Q: What does r2SCAN+rVV10 give for the band of the antisymmetric Si-O stretch of O bonded to two Si (one mode per cell) at the reacting site before the step O-SiH2I* + H2O → O-SiH2(OH)* + HI (earlier: SiH2I2 binds at O-H and loses I as HI) on (101) surface of α-cristobalite SiO2 with 4.9 Q³ silanols/nm² (slab model with a cell area of 1.6 nm²) (remark: not checked against measurements)?
A: The infrared intensity (per cell, field normal to the surface) is 300 km/mol.

Q: What does DFT (PBEsol) give for the band of the symmetric N-H stretch of weakly hydrogen-bonded NH2 bonded to Si (5 modes per cell) at the reacting site before the step Mo(CO)6 → Mo(CO)5* + CO on (0001)-oriented β-Si3N4 with 6.0 NH2 and 6.0 NH surface species per nm² (slab model with a cell area of 1.5 nm²) (remark: not checked against measurements; rough, from few k-points)?
A: The infrared intensity (per cell, summed over both in-plane directions) is 1200 km/mol.